Calculated properties

crystal  symmetry  case  functional  remark  result
Si0.5Ge0.5(100)-(2×1), with one F on each dimer atom  -  etch step F2(g) → F (on a further Ge and a further Si) + F (on the site's neighbour Si), with the surface's Ge-Si parted (the first reaction of F2 near the Ge-Si back bond of (*Ge)(*Si)(*SiF)GeF), at a site with one Ge that starts bonded to F at 1.75, Si at 2.40, Si at 2.47 and Ge at 2.44 Å, 1.22 nm² cell  HSE06-D3(BJ)//r²SCAN+rVV10  r2SCAN+rVV10 missed its lab check on barriers; another bond may react more easily; one random arrangement of the alloy; the saddle may be that of another motion  activation barrier (from the adsorbed state) -0.03 eV; transition-state energy (relative to the separated reactants) -0.03 eV; reverse barrier 6.34 eV; overall barrier (largest rise from any state to a later one) 0.00 eV
amorphous multicomponent oxide with In, Ga and Zn cations in a mole ratio of 2:1:1  -  O atom (neighbours Ga at 1.83 Å (which has 4 O), Zn at 2.05 Å (4 O), In at 2.10 Å (6 O), Ga at 2.25 Å (5 O)), defect-free, quenched sample 6, 1 eV broadening, energy scale calibrated to ZnO's measured peak  LAK with a full core hole on r²SCAN geometries  such values missed their lab check; a learned potential made the glass  onset of the O K-edge absorption (where the cross-section reaches 0.25 Mb) 532.23 eV; centroid of the O K-edge absorption (over 528 to 548 eV) 538.50 eV; peak energy of the O K-edge absorption (1st of 2 peaks) 534.9 eV; peak energy of the O K-edge absorption (2nd of 2 peaks) 538.6 eV
GaN  P63mc  recoiling N atom, wurtzite structure, bonded to 4 Ga, 192-atom cell at 0 K, kicked about 3° off [11-20], 38° from pointing at a bonded neighbour, on a line that passes 0.2 Å from the N atom 3.2 Å ahead  r²SCAN molecular dynamics  not checked against measurements  energy stored in the relaxed damage (after a recoil of 15.7 eV) 7.48 eV; energy stored in the relaxed damage (after a recoil of 17.2 eV) 7.48 eV
ferroelectric orthorhombic (Pca2_1) Hf<sub>0.5</sub>Zr<sub>0.5</sub>O<sub>2</sub>(111) sandwiched between short-circuited Rh(111) electrodes  -  6 cation planes thick, ordered alloy, fcc Rh strained to fit the film, abrupt single-domain model, polarization counted from cubic fluorite, with 1/2 O removed and 1/2 N added for each outermost cation at its top interface  r²SCAN+rVV10  not checked against measurements  difference between the polarities in the two interfaces' mean electron barrier (polarized up minus down) -0.17 eV; energy difference between the polarities (polarized up minus down) -0.05 J/m²; voltage on the top electrode that makes both polarities equally stable (to first order) 0.08 V
reaction Ni(CO)<sub>4</sub>* → Ni(CO)<sub>3</sub>* + CO* on Si-terminated NiSi<sub>2</sub>(111) whose surface already holds 5.2 CH<sub>3</sub> per nm²  -  1.15 nm² cell  harmonic transition-state theory on optB88-vdW//rev-vdW-DF2  the same calculation in rev-vdW-DF2 missed its lab check on clean surfaces' barriers; any barrier to entering the layer is left out; may be too fast, as any rise to the separated fragments isn't counted  log10 of the reaction probability per collision from the gas (300 °C, if the layer doesn't block it) -6.6
Rh(acac)(CO)<sub>2</sub> on Al-covered Rh(211) at 5.6 Al per nm²  -  1.78 nm² cell, acac: acetylacetonate  RPBE//rev-vdW-DF2  the same calculation in rev-vdW-DF2 missed its lab check on clean surfaces; it may split as it lands  adsorption energy (negative if bound) -2.96 eV
C54-TiSi<sub>2</sub>(111) surface step SiH<sub>3</sub>Cl(a) → SiH<sub>3</sub>(a) + Cl(a) (Si-terminated, 1.7 C<sub>6</sub>H<sub>6</sub>/nm² preadsorbed)  -  1.82 nm² cell  optB88-vdW//rev-vdW-DF2  not checked against measurements; a pose with a barely broken bond is lower; an adsorbed state may be short-lived  reaction energy (each species adsorbed separately) -0.27 eV
diamond-cubic germanium  #227  Si<sub>Ge</sub>-F<sub>i</sub> pair, at the measured lattice, charge -1, C3v symmetry, atom: the defect's Si, with 1 F and 4 Ge as neighbours  r²SCAN  the cell may be too small; may depend on the cell's size and k-points  single-atom (Einstein) wavenumber (stiffest axis, with all other atoms held) 373 cm-1; single-atom (Einstein) wavenumber (middle axis, with all other atoms held) 373 cm-1; single-atom (Einstein) wavenumber (softest axis, with all other atoms held) 331 cm-1
amorphous HfO<sub>2</sub> capacitor with Ti<sub>3</sub>AlC(001) electrodes  -  interstitial H (0.9 Å outside the electrode's outer plane; nearest its centre are H at 0.0 Å, Al at 1.8 Å and Ti at 2.0 Å) in a stack  PBEsol on r²SCAN geometries  atoms' shifts narrowly missed their lab check; one small model of the interface; the stack's own moments are left out  initial-state Ti 2p binding-energy shift caused by the defect (mean over 2 atoms 3.7 Å from the defect's centre) -0.01 eV; initial-state Hf 4f binding-energy shift caused by the defect (one atom 4.0 Å from the defect's centre) -0.02 eV
β-Si3N4(0001) with 6.0 NH2 and 6.0 NH per nm²  -  band of the symmetric N-H stretch of hydrogen-bonded NH2 bonded to Si (one mode per cell) at the reacting site after the step Ru(chd)(CO)3 → Ru(chd)(CO)2* + CO (chd = 1,3-cyclohexadiene), 1.5 nm² cell  rev-vdW-DF2  such values missed their lab check in r2SCAN+rVV10; the product may have lower forms  harmonic wavenumber 3432 cm-1
reaction CoCp(CO)2* → CoCp(CO)* + CO* on Si-terminated CoSi2(111) precovered with 5.4 CH3 per nm²  -  1.49 nm² cell  RPBE//rev-vdW-DF2  the surface itself rearranges  energy of the transition state relative to the gas-phase reactant 1.02 eV; energy of the transition state less that on the clean surface, both relative to the gas -0.08 eV
am-In<sub>2</sub>O<sub>3</sub>  -  In atom (bonded to 6 O; 3.88 Å from the defect) at an O vacancy with one H 3.3 Å away (charge -1; as H on metal; the missing O was bonded to 3 In; the metals nearest to the vacant site are In at 1.4 Å, In at 1.9 Å, In at 2.3 Å, In at 3.1 Å and In at 3.8 Å)  r²SCAN  such values missed their lab check, which had only other elements; a learned potential made the glass; metals trap two of the electrons, and in HSE06 such forms are almost never as stable as charge +1; the sign means little, as η is near 1  quadrupole coupling C_Q of ¹¹⁵In -153 MHz; field-gradient asymmetry η 1
amorphous ternary oxide containing indium and zinc in a mole ratio of 2 to 1  -  In atom (bonded to 5 O; 2.97 Å from the defect) at interstitial H (charge -1; as H on metal; nearest metals Zn at 1.7 Å, In at 2.1 Å, In at 2.2 Å, In at 3.0 Å and In at 3.0 Å)  LAK on r²SCAN geometries  such values missed their lab check, which had only other elements; a learned potential made the glass; usually not the lowest form at this charge; the sign means little, as η is near 1  quadrupole coupling C_Q of ¹¹⁵In -152 MHz
Sc<sub>3</sub>OsC<sub>4</sub>  #71  -  TASK  not checked against measurements; the lattice has imaginary phonons at 295 K in one or more functionals  ballistic conductance per area (across the (111) plane) 0.454 ×10¹⁵ S/m²; ballistic conductance per area (mean over all planes) 0.415 ×10¹⁵ S/m²
amorphous SiO2 between Mo(110) electrodes with 1.8 more O per nm²  -  added C atom (bonded to 5 Mo at 1.96 to 2.50 Å; 0.3 Å outside the electrode's outer plane) at interstitial C (0.3 Å outside the electrode's outer plane) in a stack  r²SCAN ΔSCF  atoms' shifts narrowly missed their lab check; one small model of the interface; the stack has a lower, rebuilt form; the oxide's binding energies are probably too high  core-level C 1s binding energy (from the Fermi level, calibrated to one measured line) 282.76 eV
V_O near the GeO<sub>2</sub>/Ge(111) interface  -  3.0 Å into the amorphous GeO2 from interface 1, at a site bonded to 2 Ge  TASK  one site in one model; shallow levels aren't counted  stable charge across the gap of Ge 0.00 e